{"compound": "BaCoHfO4", "space_group": "No. 107", "method": "PBEsol", "density [g/cm³]": 8.050, "mean distance to the nearest neighbour [Å]": 2.048, "lattice constant a [Å]": 3.707, "lattice constant c [Å]": 13.17, "mean distance from the Co site to its 4 nearest neighbours [Å]": 1.855}
{"compound": "InSc3N4", "space_group": "P4/mmm", "method": "PBE", "density [g/cm³]": 5.315, "mean distance to the nearest neighbour [Å]": 2.246, "lattice constant a [Å]": 3.224, "lattice constant c [Å]": 9.188, "mean distance from the In site to its 6 nearest neighbours [Å]": 2.313}
{"compound": "Ni3Au3Sn2", "space_group": "No. 6", "method": "r2SCAN", "density [g/cm³]": 13.16, "mean distance to the nearest neighbour [Å]": 2.637, "lattice constant b [Å]": 4.327, "lattice constant c [Å]": 5.482, "β of the conventional cell [°]": 92.05, "mean distance from the Au site to its first shell of neighbours [Å]": 2.963}
{"compound": "ordered Mg0.5Zn0.5O", "space_group": "No. 8", "system": "P3m1 ordered phase", "method": "PBE", "density [g/cm³]": 4.114, "mean distance to the nearest neighbour [Å]": 1.996}
{"compound": "GdCo2GeSi", "space_group": "No. 107", "method": "PBE", "density [g/cm³]": 8.065, "mean distance to the nearest neighbour [Å]": 2.442, "lattice constant a [Å]": 3.933, "lattice constant c [Å]": 10.01, "mean distance from the Gd site to its 22 nearest neighbours [Å]": 3.325}
{"compound": "zinc-blende AgI", "method": "PBE", "density [g/cm³]": 5.365, "mean distance to the nearest neighbour [Å]": 2.868, "lattice constant a [Å]": 6.624, "mean distance from the I site to its 4 nearest neighbours [Å]": 2.868, "lab value": "density = 5.67 g/cm³ (sphalerite), a = 6.47 Å (cF8)"}
{"compound": "Ag4OS", "space_group": "No. 215", "method": "PBEsol", "density [g/cm³]": 6.364, "mean distance to the nearest neighbour [Å]": 2.090, "lattice constant a [Å]": 5.002, "mean distance from the Ag site to its first shell of neighbours [Å]": 2.053}
{"compound": "Cr3Os", "space_group": "No. 223", "method": "PBE", "density [g/cm³]": 11.51, "mean distance to the nearest neighbour [Å]": 2.389, "lattice constant a [Å]": 4.640, "mean distance from the Cr site to its 14 nearest neighbours [Å]": 2.696, "lab value": "a = 4.677 Å (Cr3Si type)"}
{"compound": "TlNa2", "space_group": "P6/mmm", "method": "PBEsol", "density [g/cm³]": 5.022, "mean distance to the nearest neighbour [Å]": 3.170, "lattice constant a [Å]": 5.465, "lattice constant c [Å]": 3.201, "mean distance from the Na site to its 11 nearest neighbours [Å]": 3.372}
{"compound": "SrCa6Si", "space_group": "No. 123", "method": "PBEsol", "density [g/cm³]": 2.133, "mean distance to the nearest neighbour [Å]": 3.452, "lattice constant a [Å]": 5.142, "lattice constant c [Å]": 10.49, "mean distance from the Si site to its 12 nearest neighbours [Å]": 3.472}
{"compound": "PdSi", "space_group": "No. 198", "method": "PBEsol", "density [g/cm³]": 7.976, "mean distance to the nearest neighbour [Å]": 2.556, "lattice constant a [Å]": 4.820, "mean distance from the Pd site to its 13 nearest neighbours [Å]": 2.768, "lab value": "PdSi (MnP type, Pnma): density = 7.693 g/cm³ (X-ray density)"}
{"compound": "OsIrS4", "space_group": "P2/m", "method": "rVV10", "density [g/cm³]": 7.710, "mean distance to the nearest neighbour [Å]": 2.400, "lattice constant a [Å]": 5.023, "lattice constant b [Å]": 3.531, "lattice constant c [Å]": 6.202, "β of the conventional cell [°]": 90.10}
{"compound": "CsRbSnF6", "space_group": "No. 164", "system": "P-3m1 configuration, 100% heteroatomic pairs", "method": "PBEsol", "density [g/cm³]": 4.614, "mean distance to the nearest neighbour [Å]": 2.221, "lattice constant a [Å]": 6.181, "lattice constant c [Å]": 9.812}
{"compound": "Mo7Ru", "space_group": "No. 229", "method": "PBEsol", "density [g/cm³]": 10.62, "mean distance to the nearest neighbour [Å]": 2.697, "lattice constant a [Å]": 6.228, "mean distance from the Mo site to its 8 nearest neighbours [Å]": 2.697}
{"compound": "TiWCN", "space_group": "No. 160", "method": "PBE", "density [g/cm³]": 10.54, "mean distance to the nearest neighbour [Å]": 2.134, "lattice constant a [Å]": 3.051, "lattice constant c [Å]": 15.11, "mean distance from the W site to its 6 nearest neighbours [Å]": 2.180}
{"compound": "RbAgS", "space_group": "No. 139", "method": "PBE", "density [g/cm³]": 3.293, "mean distance to the nearest neighbour [Å]": 2.688, "lattice constant a [Å]": 11.66, "lattice constant c [Å]": 6.686, "mean distance from the S site to its 2 nearest neighbours [Å]": 2.359}
{"compound": "ReWTe4", "space_group": "No. 187", "method": "rev-vdW-DF2", "density [g/cm³]": 9.226, "mean distance to the nearest neighbour [Å]": 2.720, "lattice constant a [Å]": 3.621, "lattice constant c [Å]": 13.96, "mean distance from the Re site to its 6 nearest neighbours [Å]": 2.691}
{"compound": "ZnHgTe2", "space_group": "P4/mmm", "method": "r2SCAN", "density [g/cm³]": 8.299, "mean distance to the nearest neighbour [Å]": 2.944, "lattice constant a [Å]": 4.208, "lattice constant c [Å]": 5.888, "mean distance from the Hg site to its 6 nearest neighbours [Å]": 2.965}
{"compound": "NaCl-type KBr", "method": "PBEsol", "density [g/cm³]": 2.804, "mean distance to the nearest neighbour [Å]": 3.278, "lattice constant a [Å]": 6.556, "mean distance from the Br site to its 6 nearest neighbours [Å]": 3.278, "lab value": "density = 2.75 g/cm³ (cubic, specific gravity), a = 6.597 Å (rock salt)"}
{"compound": "Pt3PdSiGe3", "space_group": "Pm", "method": "PBEsol", "density [g/cm³]": 12.32, "mean distance to the nearest neighbour [Å]": 2.465, "lattice constant a [Å]": 5.694, "lattice constant b [Å]": 3.644, "lattice constant c [Å]": 6.089, "β of the conventional cell [°]": 90.17}
{"compound": "CoNi", "space_group": "No. 166", "method": "PBEsol", "density [g/cm³]": 9.437, "mean distance to the nearest neighbour [Å]": 2.439, "lattice constant a [Å]": 2.439, "lattice constant c [Å]": 12.05, "shortest distance from Ni to another atom [Å]": 2.439}
{"compound": "ZrSeTe", "space_group": "P-6m2", "method": "rev-vdW-DF2", "density [g/cm³]": 5.954, "mean distance to the nearest neighbour [Å]": 2.820, "lattice constant a [Å]": 3.780, "lattice constant c [Å]": 13.42, "mean distance from the Zr site to its 6 nearest neighbours [Å]": 2.820}
{"compound": "VWSi4", "space_group": "No. 12", "method": "PBE", "density [g/cm³]": 7.241, "mean distance to the nearest neighbour [Å]": 2.577, "lattice constant a [Å]": 8.459, "lattice constant b [Å]": 3.193, "lattice constant c [Å]": 6.360, "β of the conventional cell [°]": 112.1}
{"compound": "Cu5Pb2O6", "space_group": "No. 162", "method": "PBE", "density [g/cm³]": 7.565, "mean distance to the nearest neighbour [Å]": 1.967, "lattice constant a [Å]": 5.920, "lattice constant c [Å]": 5.990, "mean distance from the Cu site to its first shell of neighbours [Å]": 1.910}